With GGA-PBEsol, we obtain for tetragonal ZnLiPO4 in I-4 ([001] axis strained uniaxially by -2%) an electron band mass of 0.53 mₑ.